Simulation summary

| Formula | Case | Functional | Remark | Adsorption energy (negative if bound) [eV] |
|---|---|---|---|---|
| EtCOOH adsorbed on β-Si3N4(0001) with 6.0 F and 6.0 NH per nm² | coverage 0.67 per nm², intact | ωB97M-V//r2SCAN+rVV10 | not checked against measurements | -0.76 |